{"formula": "Rb2Cu2ZrSe4", "sg": "C2/m", "xc": "r2SCAN+rVV10", "mean Bader basin volume (Rb) [Å³]": 26.3, "mean Bader basin volume (Cu) [Å³]": 13.8, "mean Bader basin volume (Zr) [Å³]": 13.7, "mean Bader basin volume (Se) [Å³]": 30.9}
{"formula": "BLaPd6", "sg": "#166", "xc": "r2SCAN", "mean Bader basin volume (La) [Å³]": 20.5, "mean Bader basin volume (Pd) [Å³]": 18.7, "mean Bader basin volume (B) [Å³]": 5.6}